DFT results

Calculations on Mn2Co3S2 [R-3m] with PET-OMat-S (machine-learned potential) yield an average volume per atom of 14 Å³/atom.